{"compound": "Al3Nb", "space_group": "I4/mmm", "system": "gallium diffusion via vacancies, substituting for Al, as a complex with a vacant Al site", "method": "RPBE on r²SCAN geometries", "remark": "not checked against measurements", "solute–vacancy binding energy (positive = attractive) [eV]": -0.01}
{"compound": "amorphous phase of In-Ga-Zn-O with 1:1:2 cation stoichiometry", "system": "O atom (bonded to 2 In and 2 Zn; 3.13 Å from the defect) at an O vacancy (charge 0; the missing O was bonded to 1 Ga and 3 Zn; nearest metals Ga at 1.4 Å, Zn at 1.7 Å, Zn at 1.7 Å, Zn at 2.3 Å and Zn at 3.3 Å)", "method": "r2SCAN", "remark": "such values missed their lab check; a learned potential made the glass", "¹⁷O C_Q [MHz]": 1.74, "η_Q": 0.64}
{"compound": "OH adsorbed on β-Si3N4(10-10) with 4.5 NH2 and 4.5 NH per nm²", "system": "coverage 0.76 per nm², intact", "method": "r²SCAN+rVV10", "remark": "at best metastable, as a reacted form is lower in r2SCAN+rVV10; a bond of the surface opens", "Bader net charge on the adsorbed molecule or its fragments [e]": -0.88, "ΔE_vac on adsorption [eV]": 0.07, "adsorbate magnetic moment, Hirshfeld spin analysis, magnitude [μB]": 0.00}
{"compound": "loss of one H atom from adsorbed HCOOH to the Ru(0001) surface, leaving HCOO* and H*, at a CH3 precoverage of 5.9 per nm²", "system": "1.02 nm² surface supercell", "method": "r²SCAN+rVV10//rev-vdW-DF2", "remark": "the same calculation in rev-vdW-DF2 missed its lab check on clean surfaces' barriers", "barrier height from the adsorbed reactant to the transition state [eV]": 0.14, "reverse activation barrier from the separately adsorbed products [eV]": 1.58, "difference in gas-referenced transition-state energy between the covered and clean surfaces (covered − clean) [eV]": 0.03}
{"compound": "rutile TiO2", "space_group": "P42/mnm", "system": "Al on Ti's site next to F on O's site, charge +1, spin 1/2, about C1 symmetry, nucleus: F with 1 Al at 1.92 Å and 2 Ti at 2.16 to 2.21 Å, part of the defect, 2.78 Å from the atom with the most spin", "method": "PBEsol on HSE06 geometries", "remark": "in a test radical the isotropic part was over 25% off the all-electron value", "isotropic ¹⁹F hyperfine coupling constant [MHz]": -6.53, "anisotropic hf coupling A_aniso of ¹⁹F (A∥ = A_iso + 2A_aniso) [MHz]": -0.23}
{"compound": "monoclinic HfO2", "space_group": "P21/c", "system": "Lu on Hf's site next to Nb on Hf's site, charge -1, spin 1/2, about C1 symmetry, nucleus: Hf with 7 O at 2.06 to 2.25 Å, 3.44 Å from the atom with the most spin", "method": "HSE06", "remark": "hardly checked against measurements for such a metal; the isotropic part lacks core polarization", "isotropic hyperfine coupling constant of ¹⁷⁷Hf [MHz]": 7.59, "¹⁷⁷Hf dipolar HFC A_dip (A∥ = A_iso + 2A_dip) [MHz]": -0.17}
{"compound": "clean monoclinic ZrO2(-111) surface", "system": "C atom (in C2H5; bonded to 2 H and C, and to Zr of the surface; C-C 1.53 Å, C-surface Zr 2.39 Å) of the adsorbed product of the step ZnEt* → Zn* + Et* (earlier: ZnEt2 dissociates at its bond to Et), surface concentration Γ = 0.75 nm⁻²", "method": "HSE06 ΔSCF on r²SCAN+rVV10 geometries", "remark": "not checked against measurements; the product may have lower forms", "C 1s CLS referenced to C bonded to 3 H and C in the free ZnEt2 molecule [eV]": -2.20}
{"compound": "α-Al2O3", "space_group": "R-3c", "system": "substitutional osmium impurity at the aluminum site (OsAl), charge +1, spin 1, about C1 symmetry, nucleus: O with 3 Al at 1.85 to 2.00 Å and 1 Os at 1.99 Å, 1.99 Å from the atom with the most spin", "method": "r²SCAN on HSE06 geometries", "remark": "not fully relaxed; the sign means little, as η is near 1", "¹⁷O quadrupolar coupling constant C_Q [MHz]": 3.80}
{"compound": "Ti_1 on Au(111)", "method": "transition-state theory on RPBE with r²SCAN+rVV10's prefactor", "remark": "the same calculation in r2SCAN+rVV10 missed its lab check on barriers; the adatom is metastable, as it's lower once it enters or rearranges the surface; the prefactor is assumed, and may be tenfold off; only a scale, as the barrier is under 3 kT", "site-exchange rate per path with a top-layer atom, 250 °C [s⁻¹]": 2.1e+11, "site-exchange rate per path with a top-layer atom, 400 °C [s⁻¹]": 3.8e+11}
{"compound": "polar orthorhombic (Pca21) Hf0.5Zr0.5O2 with Mg on 6.25% of the cation sites and compensating vacancies on 3.12% of the O sites", "system": "biaxially strained (+2%) (001) film, single Hf15Zr15Mg2O62 SQS, coherent polarization reversal by exchange of the polar and nonpolar spacer layers", "method": "PBEsol", "remark": "the same calculation in r2SCAN+rVV10 missed its lab check; real films switch at far lower fields", "homogeneous-switching coercive field from the path's steepest slope, forward [MV/cm]": 25.8, "backward-switching intrinsic E_c, from the steepest gradient of the energy–polarization path [MV/cm]": 22.3}
{"compound": "4H-SiC", "system": "substitutional silver impurity at the silicon site (AgSi), 4H polytype, charge +1, spin 1, on the hexagonal site of Si, about C1 symmetry, nucleus: Si with 4 C at 1.86 to 1.89 Å, 1.86 Å from the atom with the most spin", "method": "PBEsol on HSE06 geometries", "remark": "the isotropic part lacks core polarization", "isotropic ²⁹Si hyperfine parameter A_iso [MHz]": 7.14, "²⁹Si anisotropic hyperfine parameter b (with A∥ = a + 2b) [MHz]": 0.02}
{"compound": "surface reaction C2H4(ads) + O(ads) → CH2CH(ads) + OH(ads) on Ir(100)", "method": "RPBE//rev-vdW-DF2", "remark": "not checked against measurements", "reaction energy with each species adsorbed separately [eV]": -0.28}
{"compound": "oxygen vacancy with N added, close to the interface between Al2O3 and 4H-SiC(0001)", "system": "0.8 Å into the a-Al2O3 from interface 1, (0001) Si face of 4H-SiC in contact with Al2O3", "method": "HSE06", "remark": "one site in one model", "net spin moment of the cell at charge 0 [μB]": 1, "closest-neighbor bond length of the N atom, to Si, charge state 0 [Å]": 1.750, "IAO partial charge on N (charge state 0) [e]": -0.70, "peak single-atom spin from Hirshfeld population analysis, on N, in the 0 charge state [μB]": 0.74}
{"compound": "amorphous phase of In-Ga-Zn-O with 2:1:1 cation stoichiometry", "system": "O atom (bonded to 3 In and 1 Ga; 3.08 Å from the defect) at two interstitial H from a split H2 (charge 0; as one H on metal and a hydroxyl; the metals nearest to either H are In at 1.7 Å, Zn at 2.5 Å, Ga at 2.6 Å, In at 2.6 Å and Ga at 3.0 Å)", "method": "LAK on r²SCAN geometries", "remark": "such values missed their lab check; a learned potential made the glass; the structure isn't a minimum in HSE06; the sign means little, as η is near 1", "¹⁷O C_Q [MHz]": -1.92}
{"compound": "amorphous In2O3", "system": "O atom (bonded to 4 In; 3.38 Å from the defect) at an O vacancy (charge +2; the missing O was bonded to 4 In; nearest metals In at 2.1 Å, In at 2.3 Å, In at 2.6 Å, In at 2.7 Å and In at 3.3 Å)", "method": "r2SCAN", "remark": "not checked against measurements; a learned potential made the glass; without the cell's charged background, about 0.2 eV higher per unit of positive charge; with the core hole its sign may differ", "initial-state O 1s core-level shift (CLS) from the mean O binding energy in the defect-free film [eV]": 0.26, "O 1s BE shift (initial state only, same atom, defective minus pristine) [eV]": 0.29}
{"compound": "interstitial F in amorphous In-Ga-Zn oxide (In:Ga:Zn = 5:1:6)", "system": "mean over sites", "method": "r²SCAN + transition-state theory", "remark": "a learned potential made the glass; not checked against measurements; a lower hop is often missed; one hop doesn't show how mobile it is", "log₁₀ of the minimum-barrier F site-to-site hop rate (per s), charge -1, at 100 °C": 0.9, "log₁₀ of the minimum-barrier F site-to-site hop rate (per s), charge -1, at 250 °C": 4.3, "log₁₀ of the minimum-barrier F site-to-site hop rate (per s), charge -1, at 400 °C": 6.2}
{"compound": "the reaction ZrCpCl3* + Si* → ZrCpCl2* + SiCl* on Si-terminated ZrSi2(021) (axes c < a < b)", "method": "harmonic transition-state theory on optB88-vdW//rev-vdW-DF2", "remark": "the same calculation in rev-vdW-DF2 missed its lab check on barriers", "log10 of the site-normalized forward rate constant in s⁻¹ at unit coverages, 200 °C": 5.4, "log10 of the site-normalized forward rate constant in s⁻¹ at unit coverages, 300 °C": 6.6, "log10 of the site-normalized forward rate constant in s⁻¹ at unit coverages, 400 °C": 7.5, "common logarithm of the rate constant of the back reaction in s⁻¹ per site, at 300 °C and unit coverages": 2.5}
{"compound": "alpha-NbO2", "space_group": "I41/a", "system": "interstitial P", "method": "DD-RSH-CAM", "remark": "this charge state isn't settled", "d_NN(P–O) at q = +7 [Å]": 1.63}
{"compound": "quartz (SiO2)", "space_group": "P3_221", "system": "nitrogen-lithium pair (N_{O}–Li_{i}), net magnetization 1 μB (q = -1), 0 μB (q = -2), metastable geometry for q = -2", "method": "HISS", "remark": "one charge is never the lowest (negative U); a lower electronic state was found; the pair isn't bound at some charges; such barriers missed their lab check, and real ones can be far lower", "classical activation energy for electron capture at charge -1, from the CC diagram [eV]": 0.38, "Marcus barrier for electron capture in charge state -1 [eV]": 0.24}
{"compound": "Sr-Ti co-doped wurtzite AlN with 4.17% Sr and 4.17% Ti on the cation sites", "system": "fully relaxed, one Al44Sr2Ti2N48 SQS, uniform switching through the layered hexagonal (P6_3/mmc) structure", "method": "PBEsol", "remark": "not checked against measurements", "ferroelectric switching barrier [meV per formula unit]": 201.0, "ΔE between final and initial polarization states, E_final − E_initial, with dopants kept on their original sites [meV per formula unit]": 7.9, "P_sp (half the switching charge along c) [μC/cm²]": 129.5}
{"compound": "hafnon (HfSiO4)", "system": "boron-phosphorus pair (BSi–PSi), charge 0, Cs symmetry, local vibrational mode: the 3rd highest of 6, in a phonon gap", "method": "PBEsol at r²SCAN's lattice", "remark": "its lab check passed, but had no case like this", "ω_harm [cm⁻¹]": 820}
{"compound": "diamond cubic Si", "system": "gold-lithium pair (Au_{Si}–Li_{i}), 0 charge state, spin-1, near-C_3v symmetry", "method": "DD-PBE0 on HSE06 geometries", "remark": "the ground state is unsure", "total gold spin population [electrons]": 0.33, "total lithium spin population [electrons]": 0.03, "total silicon spin population [electrons]": 1.64}
{"compound": "surface reaction CH3N_ads → CH2N_ads + H_ads on NiSi(010) terminated by both Ni and Si atoms (axis convention b < a < c)", "method": "RPBE//rev-vdW-DF2", "remark": "not checked against measurements", "reaction energy with each species adsorbed separately [eV]": 0.60}
{"compound": "bare Mo(110)", "system": "gain peak (mostly the C-C stretch of CH bonded to two C and Ru) in the infrared difference spectrum (after less before, reacting groups only, field normal to the surface, 20 cm-1 line width) of the step RuCp2 → Ru(C5H5)* + C5H5*, 1.1 nm² cell", "method": "r²SCAN+rVV10", "remark": "not checked against measurements; the product may have lower forms", "IR intensity gain per cell, expressed as a single line of equal peak height [km/mol]": 2.3}